DFT results

crystal	symmetry	theory	energy of formation [eV per atom]
FeSb2O6	P42/mnm	r2SCAN	-1.55